DFT results

* a-In–Ga–Zn–O with cation ratio In:Ga:Zn = 2:2:1, O atom (bonded to 3 In and 1 Ga at 1.89 to 2.46 Å), quenched sample no. 4, free of defects: r2SCAN with semicore states (remark: such values missed their lab check; a learned potential made the glass) ¹⁷O quadrupolar coupling constant C_Q 3.20 MHz
* amorphous InGaZnO4, O atom (neighbours Zn at 2.04 Å (which has 4 O), In at 2.08 Å (4 O), In at 2.29 Å (6 O), In at 2.45 Å (5 O); 2.83 Å from the defect) at an O vacancy holding one H (charge +1; as H on metal; the missing O was bonded to 1 In and 2 Zn; nearest metals Zn at 2.0 Å, In at 2.1 Å, Zn at 2.3 Å, Ga at 2.8 Å and Ga at 3.0 Å): LAK on r2SCAN geometries (remark: such values missed their lab check; a learned potential made the glass) ¹⁷O quadrupolar coupling constant C_Q 2.85 MHz, asymmetry parameter of the nuclear quadrupole interaction 0.65
* a-In–Ga–Zn–O with cation ratio In:Ga:Zn = 1:3:2, O atom (bonded to 2 In and 2 Ga; 3.09 Å from the defect) at an O vacancy holding two H (charge 0; as two H on metals; the missing O was bonded to 1 In, 1 Ga and 2 Zn; nearest metals Zn at 1.7 Å, Ga at 1.9 Å, Zn at 2.3 Å, In at 2.4 Å and Zn at 3.5 Å): DFT-r2SCAN (remark: such values missed their lab check; a learned potential made the glass) ¹⁷O quadrupolar coupling constant C_Q 1.51 MHz, asymmetry parameter of the nuclear quadrupole interaction 0.51
* amorphous In-Ga-Zn oxide (In:Ga:Zn = 1:4:1), O atom (bonded to 1 In and 2 Ga; to 1 In and 3 Ga without the defect; 3.29 Å from the defect) at interstitial H (charge +1; as a hydroxyl; nearest metals Ga at 2.4 Å, Ga at 2.5 Å, Ga at 2.6 Å, Ga at 2.6 Å and In at 2.7 Å): LAK on r2SCAN geometries (remark: such values missed their lab check; a learned potential made the glass) ¹⁷O quadrupolar coupling constant C_Q 2.11 MHz